Computed values

| crystal | symmetry | case | theory | remark | eigenvalue of A(²⁹Si) closest to zero [MHz] | intermediate-magnitude principal value of the ²⁹Si hyperfine tensor [MHz] | silicon-29 hyperfine interaction along the principal axis of strongest coupling [MHz] |
|---|---|---|---|---|---|---|---|
| diamond cubic Si | Fd-3m | Ag on Si's site next to interstitial H, charge -1, spin 1/2, about Cs symmetry, nucleus: Si with 4 Si at 2.36 to 2.37 Å, 2.36 Å from the atom with the most spin, mean of 2 alike | DFT-HSE06 | not fully relaxed; the isotropic part lacks core polarization | -13.0 | -14.5 | -24.9 |
| beta-Si3N4 | P63/m | C on N's site next to interstitial O, charge 0, spin 1/2, on the N site with 3 Si at a mean 1.74 Å, about Cs symmetry, nucleus: Si with 3 N at 1.71 to 1.74 Å and 1 C at 1.85 Å, 2.4 Å from the atom with the most spin | DFT-HSE06 | the isotropic part lacks core polarization | 4.34 | 5.60 | 7.15 |
| 4H-silicon carbide | - | F–vacancy defect pair (F<sub>C</sub>–v<sub>Si</sub>), 4H polytype, charge -2, spin 1/2, on the hexagonal site of Si and the quasi-cubic site of C, about C1 symmetry, nucleus: Si with 4 C at 1.84 to 1.89 Å, 1.84 Å from the atom with the most spin | DFT-HSE06 | the isotropic part lacks core polarization | 30.7 | 31.3 | 33.5 |
| α-quartz SiO2 | P3221 | C on Si's site next to Sn on Si's site, charge +1, spin 1/2, about C1 symmetry, nucleus: Si with 4 O at 1.60 to 1.67 Å, 1.67 Å from the atom with the most spin | DFT-HSE06 | the isotropic part lacks core polarization | 37.0 | 39.6 | 40.1 |
| zinc-blende Si<sub>0.5</sub>Ge<sub>0.5</sub> | - | C–vacancy defect pair (C<sub>Si</sub>–v<sub>Si</sub>), an ordered alloy, charge +1, spin 1/2, about Cs symmetry, nucleus: Si with 4 Ge at 2.40 to 2.41 Å, 6.12 Å from the atom with the most spin, mean of 2 alike | DFT-HSE06 | sensitive to the k-mesh; the isotropic part lacks core polarization | -6.97 | -7.54 | -12.5 |
| monoclinic hafnia | - | C–Si defect pair (C<sub>O</sub>–Si<sub>Hf</sub>), charge +3, spin 1/2, on the O site with 3 Hf at a mean 2.08 Å, about C1 symmetry, nucleus: Si with 4 O at 1.71 to 1.83 Å and 1 C at 1.84 Å, part of the defect, 1.84 Å from the atom with the most spin | DFT-HSE06 | the isotropic part lacks core polarization | -50.9 | -53.3 | -69.8 |